alpha-Al2O3, Al-site Ca paired with Cu at an interstitial site (Ca_Al–Cu_i), charge +1, spin 1/2, about C1 symmetry, nucleus: Cu with 6 O at 1.86 to 2.03 Å and 2 Al at 2.23 to 2.27 Å, part of the defect and with the most spin by r2SCAN on HSE06 geometries (remark: not checked against measurements) -> quadrupole coupling eQVzz/h of ⁶³Cu -104 MHz
monoclinic HfO2 (P21/c), Sc on Hf's site next to interstitial Cu, charge +1, spin 1/2, about C1 symmetry, nucleus: Cu with 4 O at 1.90 to 1.93 Å, 1 Sc at 2.51 Å and 1 Hf at 2.59 Å, part of the defect and with the most spin by DD-PBE0 on HSE06 geometries (remark: not checked against measurements) -> quadrupole coupling eQVzz/h of ⁶³Cu 20.8 MHz
alpha-quartz SiO2 (P3221), Mg on Si's site next to interstitial Cu, charge +2, spin 3/2, about C1 symmetry, nucleus: Cu with 3 O at 1.85 to 1.94 Å, part of the defect, 3.95 Å from the atom with the most spin by DD-PBE0 on HSE06 geometries (remark: not checked against measurements) -> quadrupole coupling eQVzz/h of ⁶³Cu 92.1 MHz
wurtzite ZnO (P63mc), Cu on Zn's site next to Na on Zn's site, charge -1, spin 1/2, about Cs symmetry, nucleus: Cu with 4 O at 1.86 to 2.00 Å, part of the defect and with the most spin by r2SCAN on HSE06 geometries (remark: not checked against measurements) -> quadrupole coupling eQVzz/h of ⁶³Cu 98.5 MHz